First-principles data

α-cristobalite SiO2(101) with 4.9 single silanols per nm², band of the O-H stretch of OH bonded to Hf and Si (one mode per cell) at the reacting site before the step O-Hf(OMe)3* + H2O → O-Hf(OH)(OMe)2* + MeOH (earlier: Hf(OMe)4 monomer binds at O-H and loses OMe as MeOH), 1.6 nm² cell / rev-vdW-DF2 (remark: such values missed their lab check in r2SCAN+rVV10) / harmonic wavenumber 3567 cm^-1